PBEsol on HSE06 geometries run on beta-Ga2O3, antimony replacing gallium (Sb_Ga), charge +1, spin 1/2, on the Ga site with 6 O at a mean 2.00 Å, about Cs symmetry, nucleus: Sb with 6 O at 2.05 to 2.17 Å, part of the defect and with the most spin (remark: this charge is never the stable one; the isotropic part lacks core polarization; in a test radical the isotropic part was over 25% off the all-electron value) finished: isotropic ¹²¹Sb hyperfine coupling a = 13055 MHz, axial ¹²¹Sb hyperfine coupling b (A∥ = a + 2b) = 5.36 MHz
rev-vdW-DF2 run on pristine (111) facet of Ni, ordered monolayer of the phosphonic acid C7H9O3P (R-PO(OH)2 → RPO3H* + ½ H2, R = benzyl), 4.81 molecules per nm², 2 per cell (remark: this kind of calculation missed its lab check) finished: monolayer thickness (from the uncoated surface's top atom to the molecules', not counting H) = 8.3 Å
DFT (r2SCAN) run on amorphous InGaO_x (In/Ga = 1/5), Ga atom (bonded to 5 O; 3.17 Å from the defect) at an O vacancy holding one H (charge -1; as H on metal; the missing O was bonded to 1 In and 2 Ga; nearest metals Ga at 1.6 Å, In at 1.7 Å, Ga at 2.2 Å, Ga at 3.3 Å and In at 3.4 Å) (remark: such values missed their lab check; a learned potential made the glass; metals trap two of the electrons, and in HSE06 such forms are almost never as stable as charge +1; includes a lasting rearrangement of the glass) finished: quadrupole coupling C_Q of ⁷¹Ga = 9.8 MHz, field-gradient asymmetry η = 0.80
r2SCAN+rVV10//rev-vdW-DF2 run on reaction W(C6H6)2* → W(cyclo[CCHCHCHCHCH])(C6H6)* + H* on W(110) (remark: this method puts whole depositions too far uphill; an adsorbate's ring lies on the surface, and has nearly left its metal) finished: reaction energy (each species adsorbed separately) = -5.17 eV
r2SCAN on HSE06 geometries run on monoclinic ZrO2 (P2_1/c), strontium replacing zirconium neighboring fluorine replacing oxygen (Sr_Zr–F_O), charge 0, spin 1/2, on the O site with 3 Zr at a mean 2.09 Å, about C1 symmetry, nucleus: Zr with 7 O at 2.03 to 2.44 Å, 2.05 Å from the atom with the most spin (remark: this charge is never the stable one; the isotropic part is numerically unsure by about 3 MHz; the isotropic part lacks core polarization; in a test radical the isotropic part was over 25% off the all-electron value) finished: isotropic ⁹¹Zr hyperfine coupling a = 12.6 MHz
r2SCAN on r2SCAN+rVV10 geometries run on clean (0001) surface of β-Si3N4, surface N atom (bonded to 2 Si, and to W of the adsorbate; 0.3 Å below the adsorbate-free surface's top heavy atom; one of 2 alike) beside the adsorbed product of the step WF5* → WF4* + F* (earlier: WF6 dissociates at its bond to F), coverage 0.67 per nm² (remark: the surface is metastable, as it has a lower form; the product may have lower forms) finished: Bader charge of N (ground state) = -1.91 e, range of the initial-state N 1s shifts over the like atoms (highest less lowest) = 0.10 eV
ωB97X-D3(BJ) run on the gas-phase oxygen transfer Ir(C2H4)(acac) + N2O → IrO(C2H4)(acac) + N2, acac: acetylacetonate (remark: spin-contaminated) finished: activation entropy at 298 K and 1 bar (from separated reactants, singlet path) = -151.8 J/(mol K), zero-point contribution to the activation enthalpy (from separated reactants, singlet path) = -3.8 kJ/mol
r2SCAN+rVV10 run on otherwise adsorbate-free InAs(110) surface, reaction AsH3(g) + Cl* → AsH2* + HCl(g) (exchange with a surface group; the molecule's H atom bonds to the surface group's Cl atom, and the rest of the molecule stays on the surface) at a surface In atom, a neighbouring As bears H, 1.57 nm² cell (remark: not checked against measurements; no saddle was found) finished: activation barrier (from the adsorbed state) = 1.39 eV
binary-encounter-Bethe (BEB) theory on G0W0 levels//ωB97X-D3(BJ) run on gaseous SiH3(StBu), name: (tert-butanethiolato)silane (remark: not checked against measurements) finished: electron energy at the peak of the ionization cross section = 67 eV
r2SCAN with semicore states run on a-In–Ga–Zn–O with cation ratio In:Ga:Zn = 3:2:1, O atom (bonded to 3 In at 2.05 to 2.11 Å), defect-free, quenched sample 4 (remark: such values missed their lab check; a learned potential made the glass) finished: quadrupole coupling C_Q of ¹⁷O = 2.15 MHz
DFT (r2SCAN) run on grain boundary diffusion of Ir along the Σ5 (210)[001] symmetric tilt grain boundary in fcc Rh (remark: this method missed its lab check; may depend on the cell's width) finished: activation energy in the easiest direction minus the bulk's = -1.85 eV, activation energy in the easiest direction minus the bulk's, plus the segregation energy = -1.88 eV
HSE06 on r2SCAN geometries run on GaSb (F-43m), H interstitial at the Sb-core 90° Shockley partial dislocation, Burgers vector 1/6⟨112⟩, line along ⟨110⟩, glide plane (111), core structure: glide set, with the double-period reconstruction, one defect per 17.3 Å of line (remark: not checked against measurements; includes the potential of a charged line, which depends on the cell; an electronic state is unsure) finished: transition level above the bulk valence band (-1/-3, at the core) = 0.50 eV
ωB97M-V/C-PCM//B3LYP-D4 run on aqueous oxidation of the Si-As bond of SiH2(OH)-AsH2 (a cluster model of arsenic-doped silicon) by H2O2 with HCl, 3 further explicit waters, etchant at 1 mol/L, its parts already together, multistep oxidation (remark: this method missed its lab check; no saddle was found, so a constrained structure stands in for it) finished: Gibbs energy of the first transition state relative to the separated reactants (Si-O forms, 25 °C) = 49.3 kJ/mol
DFT (r2SCAN) run on RhSi (Pnma), diffusion of interstitial lithium, axes b < a < c finished: Bader charge of Li (in the lowest state) = 0.79 e, magnetic moment of Li (in the lowest state) = 0 μB, relaxation volume (in the lowest state) = 7.9 Å³, shortest Li-Si distance (in the lowest state) = 2.14 Å, shortest Li-Rh distance (in the lowest state) = 2.33 Å
r2SCAN ΔSCF on r2SCAN+rVV10 geometries run on hydroxylated bixbyite In2O3(111) substrate with 3.4 × 10¹⁴ bridging OH groups/cm², C atom (in C5H5Mg; bonded to H, 2 C and Mg; one of 5 alike) of the adsorbed product of the step O-H* + MgCp2 → O-Mg(C5H5)* + CpH, coverage 0.56 per nm² (remark: not checked against measurements; the product may have lower forms) finished: core-level C 1s binding-energy shift (relative to C bonded to H, 2 C and Mg in gaseous MgCp2) = -1.45 eV, initial-state part of the C 1s shift (relative to C bonded to H, 2 C and Mg in gaseous MgCp2) = -0.69 eV, final-state (screening) part of the C 1s shift (relative to C bonded to H, 2 C and Mg in gaseous MgCp2) = -0.76 eV
rev-vdW-DF2 run on CH3NC(CH3)NCH2(ads) on RuAl(110) with Al/Ru termination finished: zero-point energy change on adsorption = 0.01 eV, net Bader charge on the adsorbate = -0.86 e, work function change on adsorption (one adsorbate per 1.01 nm²) = -1.22 eV, highest harmonic wavenumber of the adsorbate = 3067 cm-1
DFT (r2SCAN) run on CdS (P63mc), wurtzite structure, in tension along [2-1-10], other stresses relaxed finished: volume change (at 15% tensile strain) = 0.0 %, volume change (at 15.6% tensile strain) = -0.3 %, volume change (at 16.2% tensile strain) = -0.5 %, volume change (at 17.5% tensile strain) = -1.1 %, volume change (at 19.1% tensile strain) = -2.1 %, volume change (at 19.5% tensile strain) = -2.6 %
PBE0-D3(BJ)/SMD//B3LYP-D4 run on etch reaction in which HCl in water breaks the Zn-O bond of Zn(OH)(H2O)2-OSn(OH)3 (a cluster mimicking IGZO, ITO or another oxide of In, Ga, Zn or Sn), 3 further explicit waters, etchant at 1 mol/L, its parts already together, a path on which the metal first binds the new group (remark: this method missed its lab check; the metal has fewer neighbors than in many solids, so may react far more easily than its film; the metal may hold too few waters; ωB97M-V's barriers on metals are below measured ones; forms with a further bridge, which can be much lower, were left out) finished: Gibbs energy barrier at 25 °C (largest rise from the reactants or any minimum reached first) = 28.9 kJ/mol, log10 of the Eyring rate per bond in s⁻¹ (25 °C, 1 mol/L of preassociated etchant) = 7.7
r2SCAN+rVV10 run on amorphous HfO2 slab bearing 6.7 OH per square nanometer of surface, band of the Hf-O stretch of O bonded to two Hf (mixed with the Hf-O stretch of OH bonded to two Hf; one mode per cell) at the reacting site before the step O-H* + O-HfCl3* → (O)2HfCl2* + HCl (earlier: HfCl4 binds at O-H and loses Cl as HCl), 1.2 nm² cell (remark: such values missed their lab check in r2SCAN+rVV10; one small patch, and a learned potential made the glass; less sure, as it couples to atoms that were held) finished: harmonic wavenumber = 442 cm-1, harmonic wavenumber with D in place of H = 438 cm-1
optB88-vdW//rev-vdW-DF2 run on CH3C(O)CHC(CH2)O adsorbed on Al/Cu-terminated η2-CuAl(001) (axes b < c < a) (remark: the same calculation in rev-vdW-DF2 missed its lab check) finished: formation energy (against CH4(g), H2O(g) and H2(g)) = 2.36 eV
rev-vdW-DF2 run on reaction Cu(Cp)* + O* → Cu(cyclo[CCHCHCHCH])* + OH* on Cu(111) finished: C-H distance in the transition state (breaking bond) = 1.48 Å, H-O distance in the transition state (forming bond) = 1.20 Å, magnitude of the transition state's imaginary frequency (rigid slab) = 1325 cm-1, net Bader charge on the adsorbate in the transition state = -1.00 e, zero-point correction to the forward barrier = -0.19 eV
DD-PBE0 on HSE06 geometries run on α-quartz SiO2 (P3221), P on Si's site next to S on O's site, charge 0, spin 1/2, about C1 symmetry, nucleus: S with 1 Si at 2.06 Å and 1 P at 2.23 Å, part of the defect, 2.23 Å from the atom with the most spin (remark: this charge is never the stable one; the isotropic part lacks core polarization) finished: isotropic ³³S hyperfine coupling a = 39.0 MHz, axial ³³S hyperfine coupling b (A∥ = a + 2b) = 40.2 MHz
r2SCAN on HSE06 geometries run on wurtzite GaN (P63mc), Fe on Ga's site next to Li on Ga's site, charge +1, spin 3, about Cs symmetry, nucleus: N with 3 Ga at 1.95 to 1.96 Å and 1 Li at 2.20 Å, 3.85 Å from the atom with the most spin, mean of 2 alike (remark: may be spin-contaminated; in a test radical the isotropic part was over 25% off the all-electron value) finished: isotropic ¹⁴N hyperfine coupling a = 7.15 MHz, axial ¹⁴N hyperfine coupling b (A∥ = a + 2b) = 5.14 MHz
HSE06 on r2SCAN geometries run on amorphous GaZnO_x (Ga/Zn = 2/1), O atom (bonded to 2 Ga and 1 Zn; 3.07 Å from the defect) at an O vacancy holding one H (charge +1; as H on metal; the missing O was bonded to 3 Ga; nearest metals Ga at 1.6 Å, Ga at 2.2 Å, Ga at 2.7 Å, Zn at 3.2 Å and Ga at 3.5 Å) (remark: such values missed their lab check; a learned potential made the glass) finished: quadrupole coupling C_Q of ¹⁷O = 5.29 MHz